HSE06 hybrid DFT gives LaLu2Ga2 (I4/mmm) a density of states within about 0.2 eV of the Fermi energy of 0.405 states/eV per atom, a G_VRH of 36.77 GPa, a VRH Young's modulus of 91.31 GPa, an elastic tensor component C11 of 82.79 GPa, an elastic tensor component C12 of 49.75 GPa and an elastic tensor component C13 of 33.33 GPa.
r2SCAN meta-GGA predicts that Ga4AsBi3 (R3m, no. 160) has a density of states within about 0.2 eV of the Fermi energy of 0.076 states/eV per atom.
r2SCAN+rVV10+SOC predicts that ordered NiTe0.25S0.75 (Pm, no. 6) has a density of states within about 0.2 eV of the Fermi energy of 0.697 states/eV per atom.
GGA-PBEsol gives Sc3Zr (Pmm2, no. 25) a density of states within about 0.2 eV of the Fermi energy of 1.697 states/eV per atom, an average Fermi velocity of 1.806 10⁵ m/s, a G_VRH of 36.78 GPa, a VRH Young's modulus of 93.39 GPa, a direction-averaged ωp of 3.130 eV and an orientation-averaged ρλ product of 12.30 10⁻¹⁶ Ω m².
GGA-PBEsol predicts that PtCoO2 (R-3m) (+1.2% biaxial strain in the (0001) plane) (remark: doubtful: the average over energy may be far from the value at the Fermi level itself, and can even change the other way) has a density of states within about 0.2 eV of the Fermi energy of 0.151 states/eV per atom.
MS1 predicts that Nb2CSi (Pmn21, no. 31) has a density of states within about 0.2 eV of the Fermi energy of 0.351 states/eV per atom.
SOGGA gives ZrAgGa2 (P4/mmm, no. 123) ((001) plane strained biaxially by +3%) a density of states within about 0.2 eV of the Fermi energy of 0.360 states/eV per atom, an average Fermi velocity of 6.517 10⁵ m/s and a mean biaxial stress (tension positive) of 4.588 GPa.
HSE06 hybrid DFT predicts that Co2AlSi2 (P-3m1, no. 164) ((0001) plane strained biaxially by +3%) has a density of states within about 0.2 eV of the Fermi energy of 0.248 states/eV per atom, an elastic strain energy of 23.82 meV per atom and a mean biaxial stress (tension positive) of 10.14 GPa.